- Rb2P3 (Fmmm): r²SCAN+rVV10 and r²SCAN electron Frohlich coupling 1.87, electron polaron binding 34 meV, electron polaron mass 0.87 m_e, hole Frohlich coupling 2.07, hole polaron binding 37 meV, hole polaron mass 1.2 m_e